Task: estimate the rev-vdW-DF2 result for a freestanding sheet of TaPt2S3Se3 (No. 8) (thickness 1 layer).
Answer: calculated VBM–CBM gap 0.00 eV

Task: estimate the rev-vdW-DF2 result for a (001) film of GaBr2 (about 10 Å thick, with Cl for the outermost Br).
Answer: ionization potential (IP) 7.05 eV